| compound | symmetry | functional | result |
|---|---|---|---|
| orthorhombic Ni4ScSi | #65 | DFT-r2SCAN | net magnetic moment μ 0.00 μ_B/atom |
| tetragonal CsN4RbTaV | #82 | DFT-HSE06 | calculated VBM–CBM gap 2.15 eV |
| monoclinic Cr7GeHfN32Zn23 | #8 | DFT-r2SCAN | ΔEf -0.30 eV per atom |
| Rb4Ag33 | P-3 | r2SCAN+rVV10 | average volume per atom 24.5 A^3/atom |
| triclinic F8S | #2 | G0W0 from r2SCAN | calculated minimum direct gap minus fundamental gap from G0W0, excluding exciton binding 0.00 eV |
| Y16Ni15PoO56 | R-3m | r2SCAN+U | average volume per atom 11.0 A^3/atom |
| orthorhombic AsNbO5 | #33 | DFT-r2SCAN | ΔEf -2.10 eV per atom |
| G-phase Hf6Pd16Si7 | - | DFT-r2SCAN | average volume per atom 15.3 A^3/atom |